Calculated properties

Task: estimate the PET-OMat-S (machine-learned potential) result for AlPS4 (I-4, No. 82).
Answer: elastic constant C44 20.66 GPa, Poisson's ratio (Voigt–Reuss–Hill average) 0.234, speed of sound (longitudinal, polycrystalline) 4.192 km s⁻¹, polycrystalline transverse sound velocity 2.471 km s⁻¹ and θ_D^el 283.9 K

Task: estimate the SevenNet-l3i5 (machine-learned potential) result for AgScSnO4 (I-4, No. 82).
Answer: wavenumber of the lowest-lying optical phonon at the Brillouin zone centre (negative if imaginary) 48.59 1/cm

Task: estimate the hybrid DFT (HSE06) result for InAuO2 (P63/mmc, No. 194).
Answer: average volume per atom 14.7 Å³ per atom

Q: What does hybrid DFT (HSE06) give for Sn2F3Br (Cmcm, No. 63) (remark: doubtful: it includes the strain energy of another functional's geometry)?
A: The enthalpy of formation is -1.93 eV/atom.

Q: What does hybrid DFT (HSE06) give for BeCd3O4 (I-42m, No. 121) (using the BeZn3O4 cell parameters)?
A: The computed min. direct gap is 1.892 eV.

Task: estimate the WC result for ScPdCuGe2 (I-4m2) (-2.4% biaxial strain in the (001) plane).
Answer: average volume per atom 16.0 Å³ per atom

Task: estimate the PBEsol+D3(BJ) result for CsSnFBr2 (P21/m, No. 11) (at 6 GPa).
Answer: computed band-gap energy 2.67 eV

Task: estimate the DFT (PBEsol) result for MgZnSe2 (I-42d) (remark: without LO-TO splitting).
Answer: ω_max(Γ) 291 1/cm